Simulation summary

- anion dissociation (RuH2F⁻ → RuH2 + F⁻, gas phase): ωB97M-V//ωB97X-D3(BJ) (remark: not checked against measurements) dissociation energy D_0 2.93 eV
- anion dissociation (SiHBr2I⁻ → SiHBr2 + I⁻, gas phase): ωB97M-V//ωB97X-D3(BJ) (remark: not checked against measurements) dissociation energy D_0 1.27 eV
- anion fragmentation (GeCl3(OH)⁻ → GeCl3 + OH⁻, gas phase): ωB97M-V//ωB97X-D3(BJ) (remark: not checked against measurements) dissociation energy D_0 4.09 eV
- gas-phase dissociation HfCp2(OH)⁺ → HfCp2⁺ + OH: ωB97M-V//ωB97X-D3(BJ) (remark: not checked against measurements) dissociation energy D_0 5.33 eV
- the gas-phase dissociation C5Me5⁻ → C9H12 (SMILES CC1=C(C)C(C)=C(C)[C]1) + CH3⁻, parent molecule: pentamethylcyclopentadienyl radical: ωB97M-V//ωB97X-D3(BJ) (remark: not checked against measurements) dissociation energy D_0 5.75 eV
- the gas-phase dissociation BH(OH2)⁺ → BH⁺ + H2O: ωB97M-V//ωB97X-D3(BJ) (remark: not checked against measurements) dissociation energy D_0 3.39 eV
- gas-phase dissociation InMeEt⁺ → InMe⁺ + C2H5: ωB97M-V//ωB97X-D3(BJ) (remark: not checked against measurements) dissociation energy D_0 2.55 eV
- gas-phase dissociation TiF4(NHMe2)⁻ → TiF3(NHMe2)⁻ + F: ωB97M-V//ωB97X-D3(BJ) (remark: not checked against measurements; a ground state's spin is unsure; spin-contaminated) dissociation energy D_0 6.48 eV
- anion dissociation (AsH(CF3)⁻ → As(CF3) + H⁻, gas phase): ωB97M-V//ωB97X-D3(BJ) (remark: not checked against measurements) dissociation energy D_0 4.11 eV
- the gas-phase dissociation Ta(iPr)Cl4⁺ → TaCl4 + iPr⁺: ωB97M-V//ωB97X-D3(BJ) (remark: not checked against measurements) dissociation energy D_0 0.82 eV
- the gas-phase dissociation CoCl(OH)⁻ → CoCl + OH⁻: ωB97M-V//ωB97X-D3(BJ) (remark: not checked against measurements) dissociation energy D_0 4.21 eV
- dissociation of gaseous WO2F⁺ into WO2 and F⁺: ωB97M-V//ωB97X-D3(BJ) (remark: not checked against measurements; spin-contaminated) dissociation energy D_0 13.81 eV
- the gas-phase dissociation LaF2⁻ → LaF⁻ + F: ωB97M-V//ωB97X-D3(BJ) (remark: not checked against measurements; the ion may have a lower form) dissociation energy D_0 6.85 eV
- gas-phase dissociation SiHMeCl⁻ → SiHMe + Cl⁻: ωB97M-V//ωB97X-D3(BJ) (remark: not checked against measurements) dissociation energy D_0 1.79 eV
- anion dissociation (SnHBr3⁻ → SnBr3 + H⁻, gas phase): ωB97M-V//ωB97X-D3(BJ) (remark: not checked against measurements) dissociation energy D_0 4.11 eV
- gas-phase dissociation MoCl5(AsH3)⁺ (in loosely held pieces) → MoCl4(AsH3)⁺ + Cl: ωB97M-V//ωB97X-D3(BJ) (remark: not checked against measurements) dissociation energy D_0 2.29 eV
- gas-phase fragmentation [CF3OCH3]⁺ → [CF3]⁺ + OCH3, parent molecule: methyl trifluoromethyl ether: ωB97M-V//ωB97X-D3(BJ) (remark: not checked against measurements) dissociation energy D_0 2.04 eV
- the gas-phase dissociation CClBr2I⁻ → CClBr2⁻ + I: ωB97M-V//ωB97X-D3(BJ) (remark: not checked against measurements) dissociation energy D_0 1.17 eV
- anion dissociation (P2H4⁻ → PH2PH + H⁻, gas phase), parent molecule: diphosphane: ωB97M-V//ωB97X-D3(BJ) (remark: not checked against measurements; the ion is at best metastable) dissociation energy D_0 2.24 eV
- gas-phase dissociation n-C3F7⁻ → C2F4⁻ + CF3, parent molecule: heptafluoropropyl radical: ωB97M-V//ωB97X-D3(BJ) (remark: not checked against measurements) dissociation energy D_0 3.86 eV
- the gas-phase dissociation AuCl(CO)⁺ → Au(CO)⁺ + Cl: ωB97M-V//ωB97X-D3(BJ) (remark: not checked against measurements) dissociation energy D_0 1.68 eV
- gas-phase dissociation EtCpH⁺ → C5H5⁺ (SMILES [C]1=CC=CC1) + C2H5, parent molecule: 1-ethylcyclopentadiene: ωB97M-V//ωB97X-D3(BJ) (remark: not checked against measurements; a ground state's spin is unsure) dissociation energy D_0 5.00 eV
- gas-phase dissociation SnMeCl⁻ → SnMe⁻ + Cl: ωB97M-V//ωB97X-D3(BJ) (remark: not checked against measurements) dissociation energy D_0 4.34 eV
- gas-phase dissociation c-Si5H10⁺ → H9Si5 (SMILES [SiH]1[SiH2][SiH2][SiH2][SiH2]1) + H⁺, parent molecule: cyclopentasilane: ωB97M-V//ωB97X-D3(BJ) (remark: not checked against measurements) dissociation energy D_0 8.37 eV